Compound & Case & Functional & Remark & Result \\
\hline
reaction Ru(acac)* + O* → Ru* + CH3C(O)2CHC(CH3)O* on Ru(10-11) & acac: acetylacetonate & harmonic transition-state theory on r2SCAN+rVV10//rev-vdW-DF2 & the same calculation in rev-vdW-DF2 missed its lab check on barriers; close to its periodic image, so may depend on the cell's size; the saddle is only one stage's, and another may be higher; the barrier may be too low, as DFT didn't follow the whole path; DFT didn't follow the whole path; the saddle is mainly another motion than the bond's breaking & log₁₀(k$_1$/s⁻¹), forward step, per site with θ = 1 for each adsorbed reactant, T = 200 °C -10.1; log₁₀(k$_1$/s⁻¹), forward step, per site with θ = 1 for each adsorbed reactant, T = 300 °C -6.1; log₁₀(k$_1$/s⁻¹), forward step, per site with θ = 1 for each adsorbed reactant, T = 400 °C -3.4 \\
C$_2$H$_5$_ads → C$_2$H$_4$_ads + H_ads step on the Ru/Si-terminated surface of CsCl-type RuSi(110) & - & harmonic transition-state theory on r2SCAN+rVV10//rev-vdW-DF2 & the same calculation in rev-vdW-DF2 missed its lab check on barriers & log10(k$_f$/s⁻¹) at 200 °C 5.6; log10(k$_f$/s⁻¹) at 300 °C 6.9; log10(k$_f$/s⁻¹) at 400 °C 7.7; log10 k$_b$ (s⁻¹ per site, unit coverages) at 300 °C 5.1 \\
C–H bond scission of adsorbed CH to C* and H* on Ir(211) & - & harmonic transition-state theory on rev-vdW-DF2 & this method missed its lab check on barriers & log10(k$_f$/s⁻¹) at 200 °C 4.4; log10(k$_f$/s⁻¹) at 300 °C 6.0; log10(k$_f$/s⁻¹) at 400 °C 7.1; log10 k$_b$ (s⁻¹ per site, unit coverages) at 300 °C 5.6 \\
reaction MoCp2Cl2* + AlH2* → MoCp2Cl* + AlH2Cl* on Mo(110) & - & harmonic transition-state theory on RPBE//rev-vdW-DF2 & the path may rise further; the barrier may be far too high, as the path may not begin at the reactant's lowest pose; only an estimate, as no saddle converged & log₁₀(k$_1$/s⁻¹), forward step, per site with θ = 1 for each adsorbed reactant, T = 200 °C 5.1; log₁₀(k$_1$/s⁻¹), forward step, per site with θ = 1 for each adsorbed reactant, T = 300 °C 6.4; log₁₀(k$_1$/s⁻¹), forward step, per site with θ = 1 for each adsorbed reactant, T = 400 °C 7.3; log10 k$_b$ (s⁻¹ per site, unit coverages) at 300 °C -16.2 \\
reaction Ni(CH3NC(CH3)NCH2)(Me-amd)* → Ni(Me-amd)* + CH3NC(CH3)NCH2* on Al/Ni-terminated NiAl(110) & Me-amd: N,N'-dimethylacetamidinate & harmonic transition-state theory on rev-vdW-DF2 & this method missed its lab check on barriers & log10(k$_f$/s⁻¹) at 200 °C 10.2; log10(k$_f$/s⁻¹) at 300 °C 10.8; log10(k$_f$/s⁻¹) at 400 °C 11.3; log10 k$_b$ (s⁻¹ per site, unit coverages) at 300 °C 8.7 \\
reaction star-C4* → CCC* + C* on Ni-terminated δ-Ni2Si(100) (axes b < a < c) & star-C4: three bare carbon atoms around a fourth & harmonic transition-state theory on r2SCAN+rVV10//rev-vdW-DF2 & the same calculation in rev-vdW-DF2 missed its lab check on barriers; the surface itself rearranges & log10(k$_f$/s⁻¹) at 200 °C 5.9; log10(k$_f$/s⁻¹) at 300 °C 7.3; log10(k$_f$/s⁻¹) at 400 °C 8.2 \\
transfer of one hydrogen atom from adsorbed Mo(NH$_3$)F$_2$ to the Mo/N-terminated β-Mo$_2$N(001) surface to leave adsorbed Mo(NH$_2$)F$_2$ & - & harmonic transition-state theory on r2SCAN+rVV10//rev-vdW-DF2 & the same calculation in rev-vdW-DF2 missed its lab check on barriers; may include the slab's own magnetism & log10(k$_f$/s⁻¹) at 200 °C 4.9; log10(k$_f$/s⁻¹) at 300 °C 6.2; log10(k$_f$/s⁻¹) at 400 °C 7.1; log10 k$_b$ (s⁻¹ per site, unit coverages) at 300 °C 0.5 \\
the reaction Co(CH3C(CH2)CH3)(tmeda)Cl* → Co(tmeda)Cl* + CH3C(CH2)CH3* on Al/Co-terminated CoAl(110) & tmeda: tetramethylethylenediamine & harmonic transition-state theory on optB88-vdW//rev-vdW-DF2 & the same calculation in rev-vdW-DF2 missed its lab check on barriers; a bond is so stretched that an adsorbate may be little more than its pieces; the barrier may be far too high, as the path may not begin at the reactant's lowest pose; no saddle, as the path falls straight to the products; further bonds break past the saddle & log10(k$_f$/s⁻¹) at 200 °C 9.1; log10(k$_f$/s⁻¹) at 300 °C 9.6; log10(k$_f$/s⁻¹) at 400 °C 10.1 \\